## amorphous SiO2 with 4.1 OH per nm², (cyclopentadienyl)tris(dimethylamido)hafnium adsorbed on a full inhibitor layer of CF3COOH (bound by CF3COOH + OH* → C2O2F3* + H2O; 3.4 per nm²), less one molecule per cell,, 1.45 nm² cell
transition-state theory on optB88-vdW//r2SCAN+rVV10 results
remark: not checked against measurements; one patch of a glass that a learned potential made; the slab has a lower form; with estimated vibrations
Arrhenius parameter Ea of molecular desorption at 250 °C: 0.98 eV
log10 of the molecular desorption rate constant in s⁻¹ at 150 °C: 7.4
log10 of the molecular desorption rate constant in s⁻¹ at 250 °C: 9.6
log10 of the molecular desorption rate constant in s⁻¹ at 350 °C: 11.1

## aminated (001) surface of monoclinic HfO2 with bridging NH2 and OH densities of 3.8 and 3.8 nm⁻², respectively, HfCl4 adsorbed on a full inhibitor layer of aniline (bound by aniline + NH2* → C6H6N* + NH3; 3.8 per nm²), lateral cell area: 1.06 nm²
transition-state theory on HSE06-D3(BJ)//r2SCAN+rVV10 results
remark: not checked against measurements; the slab has a lower form; with estimated vibrations
Arrhenius parameter Ea of molecular desorption at 250 °C: 0.89 eV
log10 of the molecular desorption rate constant in s⁻¹ at 150 °C: 7.1
log10 of the molecular desorption rate constant in s⁻¹ at 250 °C: 9.2
log10 of the molecular desorption rate constant in s⁻¹ at 350 °C: 10.5

## bare tungsten(110), HfCl4 adsorbed on a full inhibitor layer of benzoic acid (bound by PhCOOH → C7H5O2* + ½ H2; 2.0 per nm²), lateral cell area: 1.48 nm²
transition-state theory on rev-vdW-DF2//r2SCAN+rVV10 results
remark: not checked against measurements; the inhibitors move aside, over an unknown barrier; with estimated vibrations
Arrhenius parameter Ea of molecular desorption at 250 °C: 0.62 eV
log10 of the molecular desorption rate constant in s⁻¹ at 150 °C: 10.9
log10 of the molecular desorption rate constant in s⁻¹ at 250 °C: 12.3

## bare ruthenium(0001), H2O adsorbed on a full inhibitor layer of methanethiol (bound by MeSH → CH3S* + ½ H2; 6.3 per nm²), lateral cell area: 1.57 nm²
transition-state theory on optB88-vdW//r2SCAN+rVV10 results
remark: r2SCAN+rVV10 missed its lab check on layers' densities and losses
Arrhenius parameter Ea of molecular desorption at 250 °C: 0.36 eV
log10 of the molecular desorption rate constant in s⁻¹ at 150 °C: 11.0
log10 of the molecular desorption rate constant in s⁻¹ at 250 °C: 11.9
log10 of the molecular desorption rate constant in s⁻¹ at 350 °C: 12.4
log10 of the molecular desorption rate constant in s⁻¹ at 450 °C: 12.8

## bare TiN(100), bis(ethylcyclopentadienyl)ruthenium adsorbed on a full inhibitor layer of benzaldehyde (bound by benzaldehyde → benzaldehyde*; 2.2 per nm²), 1.78 nm² cell
transition-state theory on optB88-vdW//r2SCAN+rVV10 results
remark: not checked against measurements; with estimated vibrations
Arrhenius parameter Ea of molecular desorption at 250 °C: 0.95 eV
log10 of the molecular desorption rate constant in s⁻¹ at 150 °C: 6.9
log10 of the molecular desorption rate constant in s⁻¹ at 250 °C: 9.1
log10 of the molecular desorption rate constant in s⁻¹ at 350 °C: 10.6